Comparing methods with experiment: density

### SbO2 (Pna21)
| source | value | notes |
|---|---|---|
| r²SCAN | 6.53 g/cm³ | calculated |
| r2SCAN+rVV10 | 6.62 g/cm³ | calculated |
| GGA-PBEsol | 6.528 g/cm³ | calculated |
| measured | 6.64 g/cm³ | orthorhombic, 298 K |

### (NH3OH)Cl (P21/c)
| source | value | notes |
|---|---|---|
| r2SCAN+rVV10 | 1.76 g/cm³ | calculated |
| measured | 1.67 g/cm³ | solid, 290 K |
| measured | 1.68 g/cm³ | monoclinic, 293 K |

### scheelite-type AgReO4
| source | value | notes |
|---|---|---|
| HSE | 6.64 g/cm³ | calculated |
| r²SCAN | 7.13 g/cm³ | calculated |
| GGA-PBE | 6.58 g/cm³ | calculated |
| r2SCANh | 7.11 g/cm³ | calculated |
| GGA-PBEsol | 7.366 g/cm³ | calculated |
| measured | 7.05 g/cm³ | 298 K |
| measured | 6.96 g/cm³ | - |
| measured | 6.933 g/cm³ | - |

### Ca3Al2Ge3O12 garnet
| source | value | notes |
|---|---|---|
| r2SCANh | 4.39 g/cm³ | calculated |
| HSE | 4.36 g/cm³ | calculated |
| r²SCAN | 4.36 g/cm³ | calculated |
| GGA-PBEsol | 4.37 g/cm³ | calculated |
| measured | 4.37 g/cm³ | garnet, powder, buoyancy in n-octane |

### CaTiSiO5 (C2/c)
| source | value | notes |
|---|---|---|
| PBE0 | 3.54 g/cm³ | calculated |
| r²SCAN | 3.54 g/cm³ | calculated |
| HSE | 3.54 g/cm³ | calculated |
| GGA-PBE | 3.43 g/cm³ | calculated |
| GGA-PBEsol | 3.528 g/cm³ | calculated |
| measured | 3.53 g/cm³ | titanite, calculated from X-ray cell |

### tetragonal Cu2CdGeSe4
| source | value | notes |
|---|---|---|
| r2SCAN+rVV10 | 5.73 g/cm³ | calculated |
| GGA-PBEsol | 5.741 g/cm³ | calculated |
| HSE | 5.58 g/cm³ | calculated |
| r²SCAN | 5.646 g/cm³ | calculated |
| measured | 5.45 g/cm³ | α, stannite type |

### Pr4Si3S12 (R3c)
| source | value | notes |
|---|---|---|
| r²SCAN | 3.98 g/cm³ | calculated |
| measured | 4.21 g/cm³ | rhombohedral, calculated from X-ray cell |

### MnSe2O5 (Pbcn)
| source | value | notes |
|---|---|---|
| r2SCAN+U | 4.22 g/cm³ | calculated |
| measured | 4.2 g/cm³ | ZnSe2O5 type, single crystal |